Calculations on monoclinic AuCu7Sn8 [P2/m] with PBEsol+D3(BJ) yield a density of states within about 0.4 eV of the Fermi level of 0.336 states/eV per atom.
With PBEsol, we obtain for a neutral vacancy on the Ag sublattice (V_Ag) (site 4 of 4) in tetragonal AgAl [I4mm] (supercell size: 24 atoms) a density of states within about 0.4 eV of the Fermi level of 0.367 states/eV per atom.
With LDA, we obtain for neutral vanadium on the Mn site in tetragonal V5MnSi2 [P-4m2] (supercell size: 32 atoms) a density of states within about 0.4 eV of the Fermi level of 1.024 states/eV per atom.
Calculations on the (10-10) face of hexagonal VAl5 [P6322] (12.6 Å thick film) with r2SCAN+D3(BJ) (remark: doubtful) yield a surface energy of 1.97 J/m².
Calculations on Bi replacing Te (Bi_Te) in trigonal HfTiSe3Te [P3m1] (substitution level 1/4) with HSE06+D3(BJ) yield a density of states within about 0.4 eV of the Fermi level of 0.287 states/eV per atom.
With PBEsol, we obtain for orthorhombic BeZn4Se3Te2 [Imm2] a formation energy of -0.54 eV per atom.
Calculations on tetragonal BaMnCoP2 [I-4m2] with r2SCAN yield a density of states within about 0.2 eV of the Fermi level of 0.538 states/eV per atom.
With PET-OMat-S (machine-learned potential), we obtain for neutral Al on the Ni site (Al_Ni) in cubic NbCoNiAl [F-43m] (32-atom cell, chemical potentials of the pure elements) a formation energy of 0.36 eV.
Calculations on a neutral vacancy on the Se sublattice (V_Se) (site 3 of 3) in trigonal Mo4S5Se3 [P3m1] (supercell size: 36 atoms) with r2SCAN+D3(BJ) (remark: doubtful: the result may have an error that comes from the set-up or the analysis) yield a mean outward shift of the defect site's first shell of neighbours of -0.032 Å.
Calculations on Mg substituting for Ga (site 3 of 3) in Ga3AlP2Sb2 [Pm] (1 in 12) with HSE06 yield a computed widest gap near the Fermi level of 0.501 eV and a computed gap between filled and empty levels of 0.000 eV.
With HSE06, we obtain for Nb replacing vanadium (Nb_V) in cubic HfVF6 [Fm-3m] (substitution level 1/4) (remark: doubtful: a missing or small moment may come from starting with too little spin, or none) a net spin moment of the cell of 6 μB.
With r2SCAN, we obtain for the (1 1 0) face of tetragonal Co4Pt5Ni [P4/mmm] (5.7 Å thick film) a work function of 5.11 eV.